Calculated properties

gas-phase reaction PH2(OEt) → PH + EtOH; CCSD(T)//PBE0-D3(BJ) (remark: not checked against measurements); enthalpy of reaction at 298 K: 214.0 kJ/mol
the gas-phase reaction GaH2(NMe2) → GaH3 + MeN=CH2; CCSD(T)//PBE0-D3(BJ) (remark: not checked against measurements); enthalpy of reaction at 298 K: 149.0 kJ/mol
gas-phase reaction Hf(OtBu)4 + NH3 → Hf(NH2)(OtBu)3 + tBuOH; ωB97M-V//PBE0-D3(BJ) (remark: not checked against measurements); enthalpy of reaction at 298 K: 77.1 kJ/mol; free energy change ΔG for the reaction at 298 K, 1 bar: 72 kJ/mol; free energy change ΔG for the reaction at 500 K, 1 bar: 65 kJ/mol; free energy change ΔG for the reaction at 700 K, 1 bar: 58 kJ/mol
gas-phase reaction SiI3N(C(CH3)(NCH(CH3)2))(CH(CH3)2) → SiI3NHCH(CH3)2 + CH3CH(CH3)NCCH2; ωB97M(2)//PBE0-D3(BJ) (remark: not checked against measurements); enthalpy of reaction at 298 K: 148.2 kJ/mol
gas-phase reaction MoOCl4 + HOSiH2OSiH2OH → MoO(OSiH2OSiH2OH)Cl3 + HCl, second reactant: a molecular model of a pair of neighbouring silanols; surface modeled: silica; PBE0-D3(BJ)//ωB97X-D3(BJ) (remark: not checked against measurements; the new group bends back onto the metal, which a surface may not allow); ΔH_rxn at 298 K: -51.9 kJ/mol
gas-phase reaction SiMe2Cl2 + H2O → SiMeCl2(OH) + CH4; ωB97M(2)//PBE0-D3(BJ); enthalpy of reaction at 298 K: -101.6 kJ/mol
GeCl3 + SiH3Cl abstraction channel of the gas-phase GeCl4 + SiH3 reaction; CCSD(T)//ωB97X-D3(BJ); ΔH_rxn at 298 K: -63.9 kJ/mol
gas-phase reaction SiH2I2 → SiHI2 + H; r2SCAN+rVV10//PBE0-D3(BJ) (remark: not checked against measurements); enthalpy of reaction at 298 K: 341.7 kJ/mol
the gas-phase reaction Si(CH3)3(N(CH3)2) + Si(OH)2(OSiH3)2 → Si(CH3)3(OSi(OH)(OSiH3)2) + HN(CH3)2, second reactant: a molecular model of a geminal silanol; surface modeled: silica; PBE0-D3(BJ)//ωB97X-D3(BJ) (remark: not checked against measurements); ΔH_rxn at 298 K: -73.6 kJ/mol
exchange reaction BCl3(g) + AlH3(g) → BHCl2(g) + AlH2Cl(g); CCSD(T)//ωB97X-D3(BJ) (remark: not checked against measurements); ΔH_rxn at 298 K: -93.1 kJ/mol
gas-phase ligand exchange Ir(acac)(CO)2 + AlH(CH3)2 → IrH(CO)2 + Al(acac)(CH3)2, acac: acetylacetonate; ωB97M-V//ωB97X-D3(BJ) (remark: not checked against measurements); ΔH_rxn at 298 K: -74.0 kJ/mol; reaction Gibbs energy ΔrG at 100 °C and 1 bar: -79.8 kJ/mol; reaction Gibbs energy ΔrG at 200 °C and 1 bar: -82.0 kJ/mol; reaction Gibbs energy ΔrG at 300 °C and 1 bar: -84.3 kJ/mol; reaction Gibbs energy ΔrG at 400 °C and 1 bar: -86.8 kJ/mol
gas-phase reaction As(OtBu)3 + NH3 → As(NH2)(OtBu)2 + tBuOH; ωB97M-V//PBE0-D3(BJ) (remark: not checked against measurements); enthalpy of reaction at 298 K: 28.2 kJ/mol; free energy change ΔG for the reaction at 298 K, 1 bar: 16 kJ/mol; free energy change ΔG for the reaction at 500 K, 1 bar: 5 kJ/mol; free energy change ΔG for the reaction at 700 K, 1 bar: -6 kJ/mol